A complex of Al on the Si site and a vacancy on the N sublattice in beta-silicon nitride (charge -1, spin 1/2, on the N site with 3 Si at a mean 1.73 Å, about Cs symmetry, nucleus: N with 3 Si at 1.72 to 1.75 Å, 4.55 Å from the atom with the most spin) was studied in r²SCAN on HSE06 geometries (remark: in a test radical the isotropic part was over 25% off the all-electron value), where its ¹⁴N isotropic hyperfine coupling constant equals 32.6 MHz and its ¹⁴N anisotropic hyperfine constant b (A∥ = a + 2b) equals 4.42 MHz.